Simulation summary

Task: estimate the HSE result for rhombohedral GaAlP2 (R3m, #160) (under biaxial strain of +0.75% in the (0001) plane).
Answer: volume 20.6 Å³ per atom

Task: estimate the vdW-DF3-opt2 result for orthorhombic MgLaNO (Pmc21, #26).
Answer: volume 16.4 Å³ per atom

Q: What does MS-PBEl give for trigonal Mo2CuAl9 (P312, #149)?
A: The volume is 15.1 Å³ per atom.

Task: estimate the GGA-PBEsol result for rhombohedral V4Mo (R-3m, #166) (at a pressure of 16 GPa).
Answer: volume 12.5 Å³ per atom

Q: What does WC give for monoclinic Cs2CaCd2Se4 (C2/m, #12)?
A: The volume is 31.2 Å³ per atom.

Task: estimate the r²SCAN result for trigonal HfTaSi2C4 (P3m1, #156).
Answer: volume 12.7 Å³ per atom

Task: estimate the GGA-PBEsol result for orthorhombic ZrIn2 (Fddd, #70).
Answer: volume 22.4 Å³ per atom

Q: What does HSE give for rhombohedral Hf2WAl3 (R-3m, #166) (+3% [0001] uniaxial strain)?
A: The volume is 17.8 Å³ per atom.